Y$_2$Pt$_5$Si$_2$ [P4/mmm, no. 123] was studied in DFT-PBEsol, where its lowest optical-branch frequency at the BZ center (negative for an imaginary mode) equals 71.65 cm-1.
Within DFT-r2SCAN, CoNi$_3$GeSi$_3$ [Pm, no. 6] is found to have a volumetric mass density of 6.710 g/cm3, a nearest-neighbor distance averaged over all atoms of 2.273 Å, a unit-cell parameter a of 5.198 Å, a lattice parameter b of 3.258 Å, a length of lattice vector c of 5.727 Å and a lattice parameter β (conventional cell) of 90.20 °.
Within DFT-PBEsol, ZrSeTe [I2$_1$2$_1$2$_1$, no. 24] is found to have a median energy of optical excitations of 3.204 eV.
Within r²SCAN-L, Hf$_5$AlRh$_4$ [P4/mmm, no. 123] is found to have a DOS near E$_F$ (about ±0.2 eV) of 0.797 states/eV per atom.